Computed values

We ran LDA on Mo4As7P (space group P3m1) (remark: doubtful: it includes the strain energy of another functional's geometry) and found that its energy of mixing from MoAs2 and MoP2 in the P-6m2 structure is 6.602 meV/atom.